NbBe₂H₉ [P6̄] / HSE06 / calculated min. direct gap 4.85 eV
LiCaZr₂F₁₁ [C2/m] / r2SCAN / calculated min. direct gap 6.89 eV
Au₃In(CN)₆ [P3̄1m] / r²SCANh / calculated min. direct gap 3.04 eV / calculated band-gap energy (incl. SOC) 2.74 eV / crystallographic density Dx 4.46 g cm⁻³ / ΔE vs. competing phases 321 meV per atom
Cs₂Zn₃N₂S [P6̄2m] / r2SCAN / calculated min. direct gap 0.38 eV
RbTlCl₂ [Fm3̄m] / HSE06 / calculated min. direct gap 5.27 eV
calcium tetrafluoroberyllate (CaBeF₄) [Cmcm] / PBE / calculated min. direct gap 7.93 eV
KCo₂F₆ [Imma] / r²SCAN+U / calculated min. direct gap 0.92 eV
NaTaSe₂ [P6̄m2] / HSE06 / calculated min. direct gap 1.67 eV
NaLaMg₇As₆ [P312] / HSE06 / calculated min. direct gap 1.49 eV
ordered K₀.₂Na₀.₈F [C2/m] / r²SCAN+U / calculated min. direct gap 7.06 eV
Li₄NbSe₂Cl₃ [P6₃/mmc] / HSE06 / calculated min. direct gap 1.60 eV
LaB3C3 [Pm-3n] / HSE06 / calculated min. direct gap 2.51 eV